{"compound": "wurtzite-type GaN with scandium substituted on 33.3% of the cation sites", "system": "(0001) film, ε_xx = ε_yy = -3%, single SQS cell (Ga32Sc16N48)", "method": "r2SCAN", "remark": "the same calculation in r2SCAN+rVV10 missed its lab check", "ion-clamped dielectric constant perpendicular to c": 5.66, "out-of-plane optical dielectric constant (parallel to c)": 5.88}
{"compound": "P42/nmc-phase ZrO2 with 6.25% La and 6.25% Gd cation substitution, compensated by vacancies on 3.12% of the O sites", "system": "fully relaxed, single Zr28La2Gd2O62 SQS", "method": "r2SCAN", "remark": "the same calculation in r2SCAN+rVV10 missed its lab check", "average clamped static dielectric constant": 45.1, "smallest principal component of the clamped static dielectric tensor": 24.4, "intermediate principal component of the static permittivity tensor (clamped)": 41.3, "largest eigenvalue of the static dielectric tensor at fixed strain": 69.7}
{"compound": "gaseous GaH2(NH2)", "system": "name: amidodihydridogallium", "method": "ωB97M-V//ωB97X-D3(BJ)", "remark": "the ion is at best metastable", "Ga(4p) character of the attached electron's orbital at the anion's equilibrium geometry [%]": 63, "Ga(4s) character of the attached electron's orbital at the anion's equilibrium geometry [%]": 13, "N(2p) character of the attached electron's orbital at the anion's equilibrium geometry [%]": 10, "H(1s) character of the attached electron's orbital at the anion's equilibrium geometry [%]": 6, "excess-electron MO fraction outside the free atoms' occupied AO shells (optimized anion) [%]": 7, "RMS radius of the excess-electron orbital in the relaxed anion [Å]": 2.3}
{"compound": "amorphous HfO2 with 6.7 OH per nm²", "system": "reaction [C6H6N]* + HfI4 → I* + [C6H6N]HfI3 at a full inhibitor layer of aniline (bound by aniline + OH* → C6H6N* + H2O; 4.2 per nm²), 1.19 nm² cell", "method": "rev-vdW-DF2//r2SCAN+rVV10", "remark": "not checked against measurements; from a constrained structure, not a true saddle; one patch of a glass that a learned potential made", "ΔE‡ relative to the separated reactants [eV]": 1.09, "activation energy from the adsorbed state [eV]": 1.59}
{"compound": "MgO", "space_group": "Fm-3m", "system": "vacancy of Mg, charge +2, spin 2, about D4h symmetry, nucleus: Mg with 6 O at 2.06 to 2.13 Å, 2.13 Å from the atom with the most spin, mean of 4 alike", "method": "r2SCAN on HSE06 geometries", "remark": "HSE06, which gave the structure, may spread the hole too far", "magnesium-25 quadrupole coupling constant eQV_zz/h [MHz]": -1.99, "spin density integrated over the atom's Voronoi cell [electrons]": -0.009}
{"compound": "Si2H6/α-Al2O3(0001) (clean surface)", "system": "coverage 0.73 × 10¹⁴ cm⁻², molecular state", "method": "r2SCAN+rVV10", "remark": "at best metastable, as a reacted form is lower in r2SCAN+rVV10; some Bader basins are ill defined", "adsorbate charge state from Bader charge analysis (net charge, electron gain negative) [e]": -0.01}
{"compound": "single Au adatom on bare α-quartz SiO2(0001), closed by siloxane bridges", "method": "r2SCAN+rVV10", "d_TS(ad–O), shortest, lowest-barrier hop [Å]": 2.98, "perpendicular height at the transition state for the most favourable hop, referenced to the clean surface's highest atom [Å]": 2.59, "Bader partial charge at the lowest-barrier hop's transition state [e]": 0.01, "absolute Hirshfeld spin moment of the adatom at the saddle point of the easiest hop [μB]": 0.90}
{"compound": "dicobalt hexacarbonyl tert-butylacetylene adsorbed on bare amorphous InGaZnO4", "system": "coverage 0.86 × 10¹⁴ cm⁻², molecular state", "method": "RPBE-D3//r2SCAN+rVV10", "remark": "not checked against measurements; one small patch, and a learned potential made the glass", "adsorbate binding energy E_b (more negative = stronger binding) [eV]": -1.06}
{"compound": "2H-MoSe2 (P63/mmc) with 6.25% of the Se atoms replaced by Br (2.0×10²¹ cm⁻³)", "system": "bulk layered phase, periodic dopants (q = 0), cell fixed to the undoped r2SCAN+rVV10 lattice", "method": "r2SCAN on r2SCAN+rVV10 geometries", "remark": "the same calculation in HSE06 missed its lab check", "spin-orbit-induced relative change in m*_opt of the undoped host at equivalent rigid-band electron doping [%]": 2}
{"compound": "freestanding ZnO thin film with (0001) orientation and 4 cation layers derived from the wurtzite structure (P63mc)", "system": "2×2 cell, with 1 × (O²⁻ added on the positive face and O²⁻ taken off on the negative face) per 36 Å² cell", "method": "r2SCAN+rVV10", "remark": "not checked against measurements", "mean bond length of oxygen with 3 cation neighbours on the positively polarised face [Å]": 1.98, "mean net Bader charge of O coordinated to 3 metal atoms at the positive polar face [e]": -1.18, "mean bond length of oxygen with 4 cation neighbours on the positively polarised face [Å]": 1.99, "mean net Bader charge of O coordinated to 4 metal atoms at the positive polar face [e]": -1.26}
{"compound": "Ni(acac) adsorbed on Ni(111)", "system": "acac: acetylacetonate", "method": "optB88-vdW//rev-vdW-DF2", "remark": "the same calculation in rev-vdW-DF2 missed its lab check", "formation energy relative to Ni(s), CH4(g), H2O(g) and H2(g) [eV]": 4.74}
{"compound": "bare monoclinic ZrO2(-111)", "system": "reaction HfCl3* → HfCl2* + Cl* (further dissociation; following HfCl4 → HfCl3* + Cl*; the grafted Hf is bonded to two O of the surface), periodic surface cell, 1.33 nm²", "method": "r2SCAN+rVV10", "remark": "not checked against measurements", "reaction energy ΔE [eV]": 0.58, "ΔE to the best-site product found [eV]": 0.45}
{"compound": "HF on the bare copper (100) surface", "system": "coverage 0.99 × 10¹⁴ cm⁻², molecular state", "method": "r2SCAN+rVV10", "adsorbate charge state from Bader charge analysis (net charge, electron gain negative) [e]": -0.07, "Φ(with adsorbate) − Φ(without adsorbate) [eV]": 0.16}
{"compound": "cubic In2O3", "system": "vanadium substituting for indium, In site, CN = 6 (O), d_avg = 2.19 Å, M = 1 μB (q = +1), 2 μB (q = 0)", "method": "r2SCAN", "remark": "one charge would lose its carrier to a band; the host also self-traps holes; such values missed their lab check", "FWHM at 0 K of the luminescence from hole capture by a centre of charge 0 [eV]": 0.47}
{"compound": "bare TiN(100)", "system": "C atom (bonded to 2 H and 2 C; one of 2 alike) of intact adsorbed 3-hexyne, coverage 0.86 per nm²", "method": "r2SCAN on r2SCAN+rVV10 geometries", "remark": "a bond of the surface opens", "ground-state q_Bader(C) [e]": 0.01}
{"compound": "clean W(110) surface", "system": "bis(cyclopentadienyl)dimethylhafnium adsorbed on a full inhibitor layer of butylphosphonic acid (bound by BuPO3H2 → PC4H10O3* + ½ H2; 5.4 per nm²), less one molecule per cell,, simulation cell cross-section 1.48 nm²", "method": "r2SCAN+rVV10", "remark": "not checked against measurements; its electronic state is in doubt; the reference layer relaxed to a lower form", "molecular E_ads, negative for exothermic adsorption [eV]": -0.54}
{"compound": "Ta(HF)NF3* → TaNF3* + HF* on TaN(10-11) (ε phase, N-term.)", "method": "harmonic transition-state theory on rev-vdW-DF2", "remark": "this method missed its lab check on barriers; freeing the products takes more than this barrier; only an estimate, as no saddle converged; a reactant or product has no intact minimum; further bonds break past the saddle", "log10 k_f(200 °C) in s⁻¹": 12.7, "log10 k_f(300 °C) in s⁻¹": 12.6, "log10 k_f(400 °C) in s⁻¹": 12.6}
{"compound": "t-phase HfO2 (space group P42/nmc) with 12.5 cation% Al and 12.5 cation% Ta", "system": "fully relaxed, single Hf24Al4Ta4O64 SQS", "method": "r2SCAN+rVV10", "remark": "this method missed its lab check; the tetragonal cell is distorted, and is tetragonal only on average", "average clamped static dielectric constant": 24.9, "smallest principal component of the clamped static dielectric tensor": 16.4, "intermediate principal component of the static permittivity tensor (clamped)": 24.2, "largest eigenvalue of the static dielectric tensor at fixed strain": 34.0}
{"compound": "gas-phase dissociative electron attachment e⁻ + SnMe2(CF3) → SnMe(CF3) + CH3⁻", "method": "PBE0-D3(BJ)//ωB97X-D3(BJ)", "remark": "not checked against measurements", "thermodynamic threshold (T = 0 K) [eV]": 1.71}
{"compound": "reaction Mo(acac)* + H* → Mo* + Hacac* on Mo(321)", "system": "Hacac: acetylacetone (enol), acac: acetylacetonate", "method": "optB88-vdW//rev-vdW-DF2", "remark": "the same calculation in rev-vdW-DF2 missed its lab check; a much lower path may exist; only an estimate, as no saddle converged", "activation barrier from reactants adsorbed at infinite separation [eV]": 2.47}
{"compound": "diffusion of the interstitial H along the Σ19 (331)[1-10] symmetric tilt grain boundary in diamond-cubic Si", "system": "defect charge state 0", "method": "r2SCAN", "remark": "not checked against measurements", "activation energy for migration along [1-10] [eV]": 0.52, "activation energy for migration along [11-6] [eV]": 0.65, "migration barrier along the easiest direction, referenced to bulk [eV]": 0.13, "migration barrier in the easiest direction minus the bulk's, plus the segregation energy [eV]": -0.31}
{"compound": "alpha-quartz GeO2", "space_group": "P3121", "system": "P on Ge's site, with the pure elements as reservoirs", "method": "HSE06", "remark": "a lower state may be missing; not checked against measurements", "formation energy (E_F = E_g/2) [eV]": -2.48, "thermodynamically stable charge state at E_F = E_VBM + E_g/2 [e]": 1, "charge-state +1 formation energy (E_F at the VB maximum) [eV]": -5.41}
{"compound": "an isolated pair of neutral As and Rh atoms", "system": "lowest electronic state found, relative to the separate atoms", "method": "scalar-relativistic ωB97M-V", "remark": "not checked against measurements", "interaction energy at a separation of 0.3 Å [eV]": 9236.3, "interaction energy at a separation of 0.35 Å [eV]": 6159.9, "interaction energy at a separation of 0.4 Å [eV]": 4302.8, "interaction energy at a separation of 0.45 Å [eV]": 3113.3, "interaction energy at a separation of 0.5 Å [eV]": 2220.7, "interaction energy at a separation of 0.6 Å [eV]": 1181.0}
{"compound": "one Sb atom on free-standing pristine monolayer 1H-WS2", "method": "r2SCAN+rVV10", "remark": "not checked against measurements; assumes that the spin changes freely", "through-plane migration barrier across the sheet from the landing site [eV]": 8.04}
{"compound": "amorphous phase of In-Ga-Zn-O with 1:1:2 cation stoichiometry", "system": "Zn atom (bonded to 4 O; to 5 O without the defect; 2.38 Å from the defect) at an O vacancy (charge +2; the missing O was bonded to 1 In, 1 Ga and 2 Zn; nearest metals Zn at 2.4 Å, Zn at 2.4 Å, Ga at 2.6 Å, Zn at 3.3 Å and Ga at 3.4 Å)", "method": "r2SCAN", "remark": "such values missed their lab check; a learned potential made the glass; includes a lasting rearrangement of the glass", "⁶⁷Zn C_Q [MHz]": -23.0, "quadrupole asymmetry parameter η": 0.20}
{"compound": "vacancy-compensated Sr-doped Hf0.75Zr0.25O2 (monoclinic, P21/c) with 3.12% Sr on cation sites and 1.56% vacancies on O sites", "system": "fully relaxed, single Hf23Zr8SrO63 SQS", "method": "r2SCAN+rVV10", "density [g/cm3]": 8.870, "effective frequency of the polar phonons [1/cm]": 340}
{"compound": "gaseous CrCl", "system": "name: chromium monochloride", "method": "r2SCAN-D4//ωB97X-D3(BJ)", "remark": "not checked against measurements", "vertical ionization potential [eV]": 8.55, "adiabatic IP [eV]": 8.47, "EA_vert [eV]": 1.10}
{"compound": "hcp Ru", "space_group": "P6_3/mmc", "system": "vacancy-assisted diffusion of substitutional germanium on ruthenium sites, path: the lowest for long-range travel", "method": "PBEsol", "migration energy ΔE_m [eV]": 2.13}
{"compound": "polar Pca2₁ phase of HfO2 with 3.12 cat.% Mg and compensating vacancies on 1.56% of O sites", "system": "(001) epitaxial film, biaxial strain of +3%, alloy modelled by one Hf31MgO63 SQS, spatially uniform switching where the spacer layers turn polar and the polar layers turn into spacers", "method": "r2SCAN+rVV10", "mean distance moved by the anions relative to the cations [Å]": 0.466, "anion effective charge Z_eff averaged over its displacement [e]": -1.82}
{"compound": "second transition state in the aqueous cleavage of the Si-Si bond of Si(GeH3)(SiH3)(OH)-SiH3 (a cluster model of SiGe) by HF", "system": "3 further explicit waters, etchant at 1 mol/L, associative path; at this point: Si-Si breaks and 2 H transfers", "method": "B3LYP-D4/C-PCM", "silicon–silicon separation along the bond to the leaving group [Å]": 3.639, "magnitude of the imaginary frequency ν‡ [1/cm]": 52}
{"compound": "gaseous SnMe2(tBu)", "system": "name: (tert-butyl)dimethyltin", "method": "binary-encounter-Bethe (BEB) theory on Hartree-Fock orbitals with an ωB97M-V threshold", "remark": "not checked against measurements", "total EI cross section (8 eV) [Å²]": 0.233, "total EI cross section (10 eV) [Å²]": 0.768, "total EI cross section (12 eV) [Å²]": 1.67, "total EI cross section (15 eV) [Å²]": 3.45, "total EI cross section (20 eV) [Å²]": 8.28, "total EI cross section (30 eV) [Å²]": 15.0}
{"compound": "N_O defect in a-In-Ga-Zn-O with a cation ratio of In:Ga:Zn = 3:1:2", "system": "O site with d(O–Ga) = 1.95 Å and d(O–In) = 2.08, 2.19, 2.27 Å in the defect-free cell", "method": "r2SCAN", "remark": "a learned potential made the glass; not checked against measurements, and a related check on crystals missed; one site in one model", "reaction energy for filling the oxygen vacancy with ½N2 (charge state 0 → -1, Fermi level at the CBM, negative if favorable) [eV]": 0.85, "reaction energy for filling the oxygen vacancy with ½N2 (charge state +2 → -1, Fermi level at the CBM, negative if favorable) [eV]": 0.04}